Computed values

RPBE//r2SCAN+rVV10 gives the etch step *PtF4 + *F → PtF5(g) (the Pt is an adatom, and takes F from the terrace) on Pt(111) at a terrace loading of 3.7 F/nm² (1.07 nm² surface cell) (remark: not checked against measurements; its electronic state is in doubt; other bonds change too) a ΔE‡ of 1.23 eV and an activation energy of the reverse reaction, measured from the adsorbed products of 1.19 eV.
transition-state theory on r2SCAN+rVV10 gives the reaction C2H3O2* + NH3 → AcOH + NH2* at a full inhibitor layer of acetic acid (bound by AcOH → C2H3O2* + ½ H2; 7.6 per nm²) on bare ruthenium(0001) (surface cell area 1.57 nm², p = 10 Pa) (remark: this method missed its lab check on layers' densities and losses) a base-10 logarithm of the reverse rate coefficient in s⁻¹ at 250 °C of 12.8 and a log10 of the reaction probability per surface collision at 250 °C of -12.1.
ωB97M-V//ωB97X-D3(BJ) gives the gas-phase dissociation CdBr⁺ → Cd⁺ + Br (remark: not checked against measurements) a ΔE of dissociation at 0 K of 1.94 eV.
r2SCAN+rVV10 gives single Cu atom on Se-deficient freestanding monolayer 1T-PtSe2, one Se atom removed from the top surface (at the saddle point for penetration through the sheet) (remark: the highest hop lies on one face, not in the crossing) a signed height from the midplane of the layer, positive above of -2.62 Å, a Bader effective charge of Cu, positive for electron loss of 0.39 e, a nearest-neighbor Cu–Se distance of 2.29 Å, a nearest-neighbor Cu–Pt distance of 2.71 Å and an energy penalty for distorting the sheet of 0.13 eV.
r2SCAN+rVV10 gives NaCl-type GaN with 12.5% Ca and 12.5% Ti substitution on the cation sublattice (fully relaxed, single Ga36Ca6Ti6N48 SQS) an ECN of N of 4.1 and a mean interatomic distance from N to its bonded neighbors of 2.033 Å.
transition-state theory on ωB97M-V//r2SCAN+rVV10 gives the reaction Hf-O-H* + AlMe3 → Hf-O-AlMe2* + CH4 (next cycle's ligand exchange; following O-H* + HfCl4 → O-HfCl3* + HCl and then O-HfCl3* + H2O → O-HfCl2(OH)* + HCl and then O-HfCl2(OH)* + H2O → O-HfCl(OH)2* + HCl and then O-HfCl(OH)2* + H2O → O-Hf(OH)3* + HCl; the grafted Hf is bonded to one O and one OH of the surface) on α-cristobalite SiO2(101) with 4.9 single silanols per nm² (1.63 nm² cell) (remark: r2SCAN+rVV10 missed its lab check on barriers) a log10 of the rate coefficient in s⁻¹ for crossing the barrier out of the adsorbed state at 100 °C of 3.7, a log10 of the rate coefficient in s⁻¹ for crossing the barrier out of the adsorbed state at 200 °C of 5.6, a log10 of the rate coefficient in s⁻¹ for crossing the barrier out of the adsorbed state at 300 °C of 6.9 and a log10 of the rate coefficient in s⁻¹ for crossing the barrier out of the adsorbed state at 400 °C of 7.8.
ωB97M-V//ωB97X-D3(BJ) predicts that the gas-phase dissociation HfF4(NHMe2)⁻ → HfF3(NHMe2) + F⁻ (remark: not checked against measurements; the ion is at best metastable; a dipole-bound anion wouldn't show in this basis) has a ΔE of dissociation at 0 K of 3.36 eV.
transition-state theory with Eckart tunneling on PBE0-D3(BJ)//ωB97X-D3(BJ) gives the gas-phase ligand exchange TiF4 + Si2H6 → TiHF3 + SiH3SiH2F (remark: not checked against measurements) a decadic logarithm of the reaction rate constant in cm³ per molecule per second at 100 °C in the high-pressure limit of -28.7, a decadic logarithm of the reaction rate constant in cm³ per molecule per second at 200 °C in the high-pressure limit of -25.5, a decadic logarithm of the reaction rate constant in cm³ per molecule per second at 300 °C in the high-pressure limit of -23.4 and a decadic logarithm of the reaction rate constant in cm³ per molecule per second at 400 °C in the high-pressure limit of -21.9.
dielectric-dependent range-separated hybrid r2SCAN gives O_S + V_S (same atomic plane) in a free-standing 2H-MoS2 ML (remark: such values missed their lab check) a (+1/0) thermodynamic transition level above the valence band edge of 0.22 eV, a (+1/0) thermodynamic transition level below the conduction band edge of 2.53 eV, a vacuum-aligned ε(+1/0) of -6.44 eV, a (0/−1) thermodynamic transition level above the valence band edge of 2.05 eV, a (0/−1) thermodynamic transition level below the conduction band edge of 0.70 eV and a vacuum-aligned ε(0/-1) of -4.61 eV.
r2SCAN predicts that the Σ51 (772)[1-10] symmetric tilt grain boundary in bcc W (remark: not checked against measurements) has an interfacial work of separation of 4.89 J m-2.
r2SCAN + SOC + a Boltzmann size-effect model gives L21 SnNi2Mg (orientation-averaged, single crystal, diffuse surface scattering (p = 0)) (remark: not checked against measurements; its bulk resistivity comes from a calculation that missed its lab check) an electrical resistivity as a 5 nm thin film at 295 K of 17.5 μΩ-cm, an electrical resistivity as a 10 nm thin film at 295 K of 13.4 μΩ-cm, an electrical resistivity as a 20 nm thin film at 295 K of 11.1 μΩ-cm and an electrical resistivity as a 50 nm thin film at 295 K of 9.60 μΩ-cm.
PBEsol gives aluminum- and scandium-doped Pca2_1 Hf0.5Zr0.5O2 with the two dopants on 6.25% and 6.25% of the cation sites respectively and 3.12% of the O sites vacant for charge compensation (zero pressure, single Hf14Zr14Al2Sc2O62 SQS realization, uniform (no nucleation or domain walls) switching through the tetragonal phase) (remark: not checked against measurements; a more distorted form of the stress-free polar phase is lower; probably an upper bound) a ferroelectric switching energy barrier of 48.8 meV per formula unit.
LAK on r2SCAN geometries gives a Ga atom (bonded to 4 O; 3.23 Å from the defect) at interstitial H (charge +1; as a hydroxyl; nearest metals Zn at 2.4 Å, In at 2.6 Å, In at 2.9 Å, In at 3.1 Å and Ga at 3.2 Å) in amorphous InGaZnO4 of low density (5.24 g/cm³) (remark: such values missed their lab check; a learned potential made the glass) a quadrupole interaction constant C_Q of the ⁷¹Ga nucleus of 13.3 MHz.
HSE06 gives Mo_Sc in cubic scandium sesquioxide (site 8a, first coordination shell 6 × O, average site–O distance 2.12 Å) a Mo–O nearest-neighbour bond length for charge 0 of 2.13 Å, an off-center distance of the Mo dopant, charge state 0 of 0.00 Å, a Mo–O nearest-neighbour bond length for charge -1 of 2.15 Å and an off-center distance of the Mo dopant, charge state -1 of 0.15 Å.
RPBE on rescaled r2SCAN geometries gives C trapped at a vacancy of Al in PtAl2 (space group Fm-3m) (C next to 4 Al and 1 Pt, host Pt displaced off the lattice sites, including the vacancy's formation, C taken from CH4 with release of H2, removed Al referred to the pure element) (remark: not checked against measurements) an energy of solution ΔE_sol (ZPE not included) of 5.22 eV and an impurity solution energy after r2SCAN zero-point correction of 4.66 eV.
PBE0-D3(BJ) predicts that gaseous Ta(NtBu)(OtBu)3 has a Ta-L bond length (L bound through N) of 1.774 Å, a Ta-L bond length (L bound through O) of 1.893 Å, a central Ta atomic charge from intrinsic atomic orbitals of 1.60 e and a Bader charge of the central Ta atom of 2.76 e.
r2SCAN ΔSCF gives Na_Ga in wurtzite gallium mononitride (space group #186) (charge -2, atom: N with 3 Ga at 1.86 to 1.87 Å and 1 Na at 2.20 Å, 2.2 Å from the defect) (remark: such values missed their lab check) a N 1s core-electron binding energy shift (ΔCEBE) relative to the pristine lattice of -1.91 eV, an initial-state component of the nitrogen 1s XPS chemical shift, referenced to the defect-free host of -2.04 eV and a core-hole screening component of the nitrogen 1s XPS chemical shift vs. the defect-free crystal of 0.13 eV.
r2SCAN+rVV10 gives SO2 adsorbed on bare NiSi(010), in the setting Pnma, whose b is the shortest axis (coverage 0.89 per nm², intact) (remark: the thin slab distorts; the surface is metastable, as it has a lower form) a shortest S(adsorbate)-Ni(surface) bond length of 2.31 Å, a shortest O(adsorbate)-Si(surface) bond length of 1.72 Å and a largest change in S-O bond length on adsorption of 0.189 Å.
harmonic transition-state theory on r2SCAN+rVV10//rev-vdW-DF2 predicts that the reaction cyclo[CH(SiI2)CHCHCHCH]* → cyclo[CH(SiI)CHCHCHCH]* + I* on Si-terminated TiSi(210) (axes b < c < a) (remark: the same calculation in rev-vdW-DF2 missed its lab check on barriers) has a log10 of the rate constant of the forward reaction in s⁻¹ at 200 °C of 12.1, a log10 of the rate constant of the forward reaction in s⁻¹ at 300 °C of 12.2, a log10 of the rate constant of the forward reaction in s⁻¹ at 400 °C of 12.2 and a common logarithm of the rate constant of the back reaction in s⁻¹ per site, at 300 °C and unit coverages of 11.1.
CCSD(T)//PBE0-D3(BJ) gives the gas-phase reaction WOCl4(thf) → WOCl4 + THF (thf: tetrahydrofuran) a bond dissociation enthalpy, ΔH_298 of 89.0 kJ mol⁻¹.
harmonic transition-state theory on rev-vdW-DF2 gives the reaction SiHCH3* → CH3* + SiH* on Mo(110) (remark: this method missed its lab check on barriers) a log10 of the rate constant of the forward reaction in s⁻¹ at 200 °C of 1.1, a log10 of the rate constant of the forward reaction in s⁻¹ at 300 °C of 3.0, a log10 of the rate constant of the forward reaction in s⁻¹ at 400 °C of 4.4 and a common logarithm of the rate constant of the back reaction in s⁻¹ per site, at 300 °C and unit coverages of 3.2.
rev-vdW-DF2//r2SCAN+rVV10 gives the reaction OH(surface) + HF(g) → F(surface) + H2O(g) on hydroxylated monoclinic ZrO2(-111), with 4.5 bridging OH per nm², after replacing 0.8 OH per nm² by F (1.33 nm² surface cell) (remark: not checked against measurements) an avg. reaction energy, zero to current coverage of -0.55 eV.
binary-encounter-Bethe (BEB) theory on Hartree-Fock orbitals with an ωB97M-V threshold gives gaseous RuI3 (name: ruthenium triiodide) (remark: not checked against measurements; Hartree-Fock's electronic state may differ from DFT's) a peak electron-impact total ionization cross section (TICS) of 19.1 Å² and an E(σ_max) for electron-impact ionization of 58 eV.
rev-vdW-DF2 on r2SCAN+rVV10 geometries predicts that one CH4 molecule in Si36N22C28H54 model of a-SiCN:H at 39 at% H (guest in the most stable position of one cell, its centre 2.17 Å from the nearest atom of the empty glass, nearest guest–host pair H–H at 2.11 Å) (remark: not checked against measurements; the glass is a bond-switching model) has an energy of solution from the gas phase (negative if energetically favourable) of -0.18 eV.
harmonic transition-state theory on RPBE//rev-vdW-DF2 gives the surface reaction CH3OH_ads → CH3O_ads + H_ads on CoSi(100), Co/Si termination a log10 of the rate constant of the forward reaction in s⁻¹ at 200 °C of 5.1, a log10 of the rate constant of the forward reaction in s⁻¹ at 300 °C of 6.4, a log10 of the rate constant of the forward reaction in s⁻¹ at 400 °C of 7.3, a common logarithm of the rate constant of the back reaction in s⁻¹ per site, at 300 °C and unit coverages of 3.0 and a log₁₀ of the surface reaction probability per collision from the gas phase at 300 °C of -8.0.
r2SCAN predicts that an N dangling bond (backed by two Si) with added H near the interface of Si3N4 on Si(001) (0.6 Å into the amorphous Si3N4 from interface 2) (remark: one site in one model; a lower structure may be missing; not checked against measurements) has a H binding energy with respect to the isolated atom, Fermi energy at the valence-band edge of Si (positive if binding is favourable) of 3.60 eV, an E_bind (isolated H atom reference, EF = EV + Eg/2 of Si, > 0 if bound) of 3.22 eV and a H binding energy with respect to the isolated atom, Fermi energy at the conduction-band edge of Si (positive if binding is favourable) of 2.84 eV.
ωB97X-D3(BJ) predicts that the oxidative addition (OA) saddle point of the gas-phase reaction IrCl(CO)3 + H2 → IrH2Cl(CO)3 (singlet-state reaction) has a d(H–H) of the breaking bond of 0.93 Å, a Mayer bond order for the hydrogen–hydrogen bond being cleaved of 0.59, an Ir-H distance (forming bond) of 1.76 Å and an Ir–H Mayer bond order (forming bond) of 0.36.
CCSD(T)//ωB97X-D3(BJ) gives gaseous ZnMe(OH) (name: hydroxo(methyl)zinc) (remark: not checked against measurements; more diffuse functions might bind the anion more; the ion is at best metastable) an adiabatic electron affinity of -0.17 eV and a VDE (anion) of 0.16 eV.
r2SCAN-D4/SMD//B3LYP-D4 gives the aqueous Ge(OH)2F-OGe(OH)3 + HF2⁻ reaction (Ge–O cleavage, GeO2 cluster model) (3 additional explicit H₂O, etchant at 1 mol L⁻¹, associative reaction path) (remark: this method missed its lab check) a Gibbs energy change ΔG for forming the prereaction complex from the separated reactants at 25 °C of -7.9 kJ mol⁻¹, a ΔG‡(TS1) vs. separated reactants (Ge–F formation + H transfer, 25 °C) of -6.2 kJ mol⁻¹, a free energy of intermediate 1 (adduct) at 25 °C with respect to the separated reactants of -38.3 kJ mol⁻¹, a Gibbs free energy ΔG at 25 °C of the second transition state, in which the Ge–F bond forms and hydrogen is transferred, referenced to infinitely separated reactants of -9.2 kJ mol⁻¹, a ΔG of the second intermediate vs. separated reactants (adduct, 25 °C) of -29.6 kJ mol⁻¹ and a Gibbs energy ΔG at 25 °C of the third intermediate (an adduct) referenced to infinitely separated reactants of -27.1 kJ mol⁻¹.
r2SCAN+rVV10 gives the removal of one surface atom as SiF2(g) on clean p(2×2)-reconstructed Si(100) surface with asymmetric (buckled) dimers after uptake of 5.1 F atoms/nm² (1.18 nm² surface cell) (remark: not checked against measurements; an upper bound) an energy required for removal at the least strongly held site found, any ligands being taken from the surface of 4.79 eV.
HSE06 ΔSCF on r2SCAN+rVV10 geometries gives a C atom (bonded to 3 H and C; one of 8 alike) of gaseous tetrakis(diethylamido)hafnium (Hf(NEt2)4) (isolated molecule) (remark: its lab check passed, but lacked some of these elements) an EB(C 1s) (E_vac = 0, calibrated to one experimental line) of 289.99 eV and a ΔBE(C 1s) vs. gas-phase CH4 (reference C bonded to 4 H) of -0.85 eV.
optB88-vdW//rev-vdW-DF2 gives the reaction CNH* → NH* + C* on Si-terminated ZrSi2(021) (axes c < a < b) (remark: the same calculation in rev-vdW-DF2 missed its lab check) an energy barrier for the surface reaction from the adsorbed initial state of 0.81 eV.